DFT results

Within r2SCAN+rVV10, the band of the O-H stretch of weakly hydrogen-bonded OH bonded to two Al (the lower in wavenumber of 2 such; one mode per cell) at the reacting site before the step O-SiMe3* + Al2Me6 → O-Al2Me5* + SiMe4 (earlier: SiMe3(NMe2) binds at O-H and loses NMe2 as HNMe2) on hydroxylated α-Al2O3(0001) (15.3 bridging OH/nm²) (A_cell = 1.4 nm²) (remark: such values missed their lab check in r2SCAN+rVV10) is found to have a harmonic wavenumber of 3853 cm-1 and a harmonic wavenumber with D in place of H of 2803 cm-1.
one N2 molecule on suspended single-layer 1H-MoS2 containing an S divacancy made of one vacancy per face, as close together as possible was studied in r2SCAN+rVV10 (remark: r2SCAN+rVV10 missed its lab check on the few such cases measured; the molecule can also react with the sheet), where its adsorption energy (in its physisorption well, negative if bound) equals -0.145 eV.